Simulation summary

[v2-sregTM] D019 Mg₃Y, neutral H at an interstitial site, 24 atoms per supercell: DOS near EF (about ±0.4 eV) = 0.685 states/eV per atom
[PBEsol] Sn5BiSb4 in Fmmm: DOS near EF (about ±0.4 eV) = 0.506 states/eV per atom
[SCAN] Zr₂NbPt₉ in P4/mmm, neutral Nb-on-Pt antisite (site 2 of 4), 24 atoms per supercell: DOS near EF (about ±0.4 eV) = 0.522 states/eV per atom
[PBEsol] BaNiRuGe₂ in I4̄m2, Mn dopant on a Ru site, 1 of 5 replaced: DOS near EF (about ±0.4 eV) = 0.467 states/eV per atom
[HSEsol] Sr2AuZn3 in Fmmm, Cd substituting for Zn (site 2 of 2), 1 in 18: DOS near EF (about ±0.4 eV) = 0.526 states/eV per atom
[PBEsol] InSb-IV in Cmcm, Ti dopant on an In site (site 1 of 2), 1 of 12 replaced: DOS near EF (about ±0.4 eV) = 0.471 states/eV per atom
[r²SCAN+D3(BJ)] TiMoS₂Se₂ in P3m1, neutral vacancy on the Mo sublattice, 24 atoms per supercell (remark: doubtful: the cell, or its vacuum, may be too small for this result): DOS near EF (about ±0.4 eV) = 0.429 states/eV per atom
[HSE06] CaHf4S8 in R-3m, neutral Hf vacancy (site 1 of 2), 26-atom cell (remark: doubtful): DOS near EF (about ±0.4 eV) = 0.259 states/eV per atom
[r²SCAN+rVV10+SOC] Ag₈CuIn₃ in P3m1: DOS near EF (about ±0.4 eV) = 0.278 states/eV per atom
[r²SCAN+rVV10] MnGe₂ in I4/mcm, Zn dopant on a Mn site, 1 of 8 replaced (remark: doubtful: the cells may differ in a second way, such as a distortion that only some of them made, so their differences needn't come from the stated change): DOS near EF (about ±0.4 eV) = 0.396 states/eV per atom, spin polarization near EF = -18.27 %, total magnetic moment per cell = 13.64 μ_B, max. atomic spin moment ms = 3.381 μ_B
[r2SCAN] CaRhGe₃ in I4mm, Mg dopant on a Ca site, 1 of 5 replaced: DOS near EF (about ±0.4 eV) = 0.359 states/eV per atom
[PBEsol] Ba₅Pt₂In in Fmmm, Cd dopant on an In site, 1 of 4 replaced: DOS near EF (about ±0.4 eV) = 0.781 states/eV per atom
[PBEsol] HfTa₅C₅ in C2/m: DOS near EF (about ±0.4 eV) = 0.329 states/eV per atom
[vdW-DF-C09] YSi2 in P6/mmm, As substituting for Si, 12.5% As: DOS near EF (about ±0.4 eV) = 0.490 states/eV per atom
[HSE12s] HfTi3C2 in P-3m1, neutral Ti-on-Hf antisite, 36-atom cell: DOS near EF (about ±0.4 eV) = 0.579 states/eV per atom
[AM05] PdSi₂ in Pnnm (remark: doubtful: the k-mesh, or the interpolation on it, may be too coarse): DOS near EF (about ±0.4 eV) = 0.325 states/eV per atom